We ran r2SCAN molecular dynamics on the recoil ejection of Si(OH) from the surface of Si0.5Ge0.5(100) with Si-bonded OH and Ge-bonded H on each dimer, placed on alternate sides of the row (kick along the outward normal to the group Si(OH) as a whole, which has 2 Si-Ge and 1 Si-Si bonds to the surface and whose Si lies 2.13 Å below the highest atom, 1.22 nm² cell at 0 K, one trajectory after a recoil of 8.098 eV) and found that its greatest force pulling the Si(OH) back is 4.38 eV/Å, its rise of the Si(OH) at the greatest force is 1.11 Å, its angle of its flight from the normal (as the Si(OH) comes clear) is 33 degrees, its kinetic energy of its lateral motion (as the Si(OH) comes clear) is 0.31 eV, its kinetic energy of its rotation and vibration (as the Si(OH) comes clear) is 0.15 eV and its kinetic energy of the slab (as the Si(OH) comes clear) is 0.65 eV.